Calculated properties

| Compound | Case | Method | Remark | Mean energy of the lowest majority-spin Ta d level in the conduction band (above the valence band edge) [eV] | Bottom of the lowest majority-spin Ta d level in the conduction band (above the valence band edge) [eV] | Top of the lowest majority-spin Ta d level in the conduction band (above the valence band edge) [eV] | Filling of the lowest majority-spin Ta d level in the conduction band [%] | Share on Ta of the lowest majority-spin Ta d level in the conduction band [%] |
|---|---|---|---|---|---|---|---|---|
| heavily doped InGaZnO4 (R3m) in which 3.1×10²¹ tantalum atoms per cm³ replace 25% of the indium atoms | crystal with separate Ga and Zn layers, neutral dopants in a periodic supercell, undoped r2SCAN lattice parameters, without SOC | TASK on r2SCAN geometries | not checked against measurements; dopant states pin the Fermi level, so the carrier count is an estimate | 3.41 | 2.76 | 3.72 | 100 | 69 |
| heavily doped InGaZnO4 (R3m) in which 3.1×10²¹ tantalum atoms per cm³ replace 25% of the gallium atoms | crystal with separate Ga and Zn layers, neutral dopants in a periodic supercell, undoped r2SCAN lattice parameters, without SOC | r²SCAN | not checked against measurements; dopant states pin the Fermi level, so the carrier count is an estimate | 4.13 | 3.89 | 4.28 | 45 | 65 |